Within DFT-PBEsol, the (110) facet of Fe2RhCo (Fm-3m, cubic) (8.2 Å thin film) is found to have a ⟨dNN⟩ of 2.453 Å, a z_max − z_min of the slab's atomic positions of 6.255 Å and a shortest interatomic distance d_min of 2.380 Å.
Within DFT-PBE, the (110) facet of Heusler ScCu2In (9.1 Å thin film) is found to have a ⟨dNN⟩ of 2.753 Å, a z_max − z_min of the slab's atomic positions of 6.963 Å and a shortest interatomic distance d_min of 2.742 Å.
Within PBE+D3(BJ), a sheet of Sb3GaSe2Te4 (Cm) (2 layers) is found to have a ⟨dNN⟩ of 2.855 Å, a geometric thickness (center to center of the outermost atoms) of 16.65 Å and an average interlayer distance d of 9.720 Å.
A (010) slab of TaWMo (thickness ≈ 14 Å, indices referred to the ordered cell, Ru substituted for the outermost Mo) was studied in DFT-PBE, where its ⟨dNN⟩ equals 2.681 Å, its geometric thickness (center to center of the outermost atoms) equals 11.10 Å and its substituent–host NN distance in the slab equals 2.626 Å.
Within DFT-r2SCAN, the (001) facet of MgTiO3 (C2/m, monoclinic) (12.7 Å thin film) is found to have a ⟨dNN⟩ of 1.903 Å, a z_max − z_min of the slab's atomic positions of 10.58 Å and a shortest interatomic distance d_min of 1.754 Å.
The (010) facet of In2GaAlAs3P (Cm, monoclinic) (8.2 Å thin film) was studied in DFT-PBEsol, where its ⟨dNN⟩ equals 2.442 Å, its z_max − z_min of the slab's atomic positions equals 6.821 Å and its shortest interatomic distance d_min equals 2.326 Å.
A 2D form of ordered Zr0.5Ti0.5Te2 was studied in DFT-PBE, where its ⟨dNN⟩ equals 2.822 Å, its geometric thickness (center to center of the outermost atoms) equals 3.595 Å, its length of lattice vector a equals 3.857 Å, its unit cell dimension b equals 6.732 Å and its avg. distance from Te to its 3 NNs equals 2.851 Å.
Within DFT-PBEsol, the (100) surface of Mg2Sn3O8 (C2/m) (9.9 Å film) is found to have a ⟨dNN⟩ of 2.001 Å, a z_max − z_min of the slab's atomic positions of 7.678 Å and a shortest interatomic distance d_min of 1.889 Å.
Within DFT-PBEsol, the (10-10) facet of LaScO3 (P63/mmc, hexagonal) (6.5 Å thin film) is found to have a ⟨dNN⟩ of 2.087 Å, a z_max − z_min of the slab's atomic positions of 5.270 Å and a shortest interatomic distance d_min of 1.960 Å.
The (110) surface of PbSnS2 (Pmc21) (14.8 Å film) was studied in DFT-PBE, where its ⟨dNN⟩ equals 2.661 Å, its z_max − z_min of the slab's atomic positions equals 13.93 Å and its shortest interatomic distance d_min equals 2.557 Å.
Within DFT-PBEsol, the (010) facet of YTaO4 (P21/c, monoclinic) (4.9 Å thin film) is found to have a ⟨dNN⟩ of 1.929 Å, a z_max − z_min of the slab's atomic positions of 4.745 Å and a shortest interatomic distance d_min of 1.829 Å.
The (11-20) surface of RbSrCO3F (P-6m2) (10.5 Å film) was studied in DFT-r2SCAN, where its ⟨dNN⟩ equals 1.844 Å, its z_max − z_min of the slab's atomic positions equals 9.998 Å and its shortest interatomic distance d_min equals 1.263 Å.
Within DFT-PBE, the (110) facet of CuAl (P4/mmm, tetragonal) (4.1 Å thin film) is found to have a ⟨dNN⟩ of 2.589 Å, a z_max − z_min of the slab's atomic positions of 2.097 Å and a shortest interatomic distance d_min of 2.589 Å.
Within DFT-PBEsol, the (100) surface of MgSiO3 (C2/m) (12.3 Å film) is found to have a ⟨dNN⟩ of 1.711 Å, a z_max − z_min of the slab's atomic positions of 11.93 Å and a shortest interatomic distance d_min of 1.600 Å.
The (11-20) facet of w-BN (P63mc, hexagonal) (3.8 Å thin film) was studied in DFT-PBE, where its ⟨dNN⟩ equals 1.461 Å, its z_max − z_min of the slab's atomic positions equals 2.534 Å and its shortest interatomic distance d_min equals 1.417 Å.
A sheet of SnCuO2 (P4mm) (3 layers) was studied in PBE+D3(BJ), where its ⟨dNN⟩ equals 2.025 Å, its geometric thickness (center to center of the outermost atoms) equals 10.21 Å and its average interlayer distance d equals 4.328 Å.
Within DFT-PBE, the (110) surface of OsRuAs4 (P2/m) (8.0 Å film) is found to have a ⟨dNN⟩ of 2.412 Å, a z_max − z_min of the slab's atomic positions of 6.071 Å and a shortest interatomic distance d_min of 2.385 Å.
The (10-11) facet of W6Cr7 (R-3m, rhombohedral) (4.1 Å thin film) was studied in DFT-PBE (remark: doubtful), where its ⟨dNN⟩ equals 2.393 Å, its z_max − z_min of the slab's atomic positions equals 3.125 Å and its shortest interatomic distance d_min equals 2.219 Å.
A sheet of 14H-CdI2 (P3m1) (3 layers) was studied in PBE+D3(BJ), where its ⟨dNN⟩ equals 3.002 Å, its geometric thickness (center to center of the outermost atoms) equals 17.20 Å and its average interlayer distance d equals 6.861 Å.
Within PBE+D3(BJ), a 2D form of TlGaSeTe (R3m, rhombohedral) (1 layer thick) is found to have a ⟨dNN⟩ of 2.661 Å, a geometric thickness (center to center of the outermost atoms) of 5.320 Å and a length of lattice vector a of 4.069 Å.
Within DFT-PBE, the (10-10) facet of wurtzite GaN (11.2 Å thin film) is found to have a ⟨dNN⟩ of 1.911 Å, a z_max − z_min of the slab's atomic positions of 9.273 Å and a shortest interatomic distance d_min of 1.829 Å.
Within DFT-PBEsol, the (110) facet of anatase (TiO2) (5.3 Å thin film) is found to have a ⟨dNN⟩ of 1.807 Å, a z_max − z_min of the slab's atomic positions of 4.349 Å and a shortest interatomic distance d_min of 1.781 Å.
The (11-20) facet of Ge3C (P-6m2, hexagonal) (3.6 Å thin film) was studied in DFT-PBE, where its ⟨dNN⟩ equals 2.063 Å, its z_max − z_min of the slab's atomic positions equals 3.533 Å and its shortest interatomic distance d_min equals 1.408 Å.
The (001) facet of Hf2ZrC3 (Immm, orthorhombic) (14.9 Å thin film) was studied in DFT-PBE, where its ⟨dNN⟩ equals 2.277 Å, its z_max − z_min of the slab's atomic positions equals 13.13 Å and its shortest interatomic distance d_min equals 2.181 Å.
The (110) surface of chalcopyrite CuAlSe2 (I-42d) (3.9 Å film) was studied in DFT-PBEsol, where its ⟨dNN⟩ equals 2.342 Å, its z_max − z_min of the slab's atomic positions equals 2.840 Å and its shortest interatomic distance d_min equals 2.317 Å.
The (010) surface of VCoSi (Pnma) (3.6 Å film) was studied in DFT-PBE, where its ⟨dNN⟩ equals 2.249 Å, its z_max − z_min of the slab's atomic positions equals 2.370 Å and its shortest interatomic distance d_min equals 2.217 Å.
The (11-20) facet of KScO2 (R-3m, rhombohedral) (9.6 Å thin film) was studied in DFT-PBEsol, where its ⟨dNN⟩ equals 2.182 Å, its z_max − z_min of the slab's atomic positions equals 8.870 Å and its shortest interatomic distance d_min equals 1.967 Å.
The (110) facet of B2 RuSi (12.4 Å thin film) was studied in DFT-PBEsol, where its ⟨dNN⟩ equals 2.474 Å, its z_max − z_min of the slab's atomic positions equals 10.39 Å and its shortest interatomic distance d_min equals 2.420 Å.
Within DFT-r2SCAN, the (111) facet of antifluorite K2S (17.0 Å thin film) is found to have a ⟨dNN⟩ of 3.205 Å, a z_max − z_min of the slab's atomic positions of 14.96 Å and a shortest interatomic distance d_min of 3.199 Å.
The (100) facet of VMoPt4 (C2/m, monoclinic) (4.2 Å thin film) was studied in DFT-PBE, where its ⟨dNN⟩ equals 2.730 Å, its z_max − z_min of the slab's atomic positions equals 2.774 Å and its shortest interatomic distance d_min equals 2.724 Å.
The (11-20) surface of LiFeN (P63mc) (4.4 Å film) was studied in DFT-PBEsol (remark: doubtful), where its ⟨dNN⟩ equals 1.811 Å, its z_max − z_min of the slab's atomic positions equals 3.098 Å and its shortest interatomic distance d_min equals 1.685 Å.
The (110) surface of rock-salt InP (Fm-3m) (3.9 Å film) was studied in DFT-PBE, where its ⟨dNN⟩ equals 2.547 Å, its z_max − z_min of the slab's atomic positions equals 2.224 Å and its shortest interatomic distance d_min equals 2.547 Å.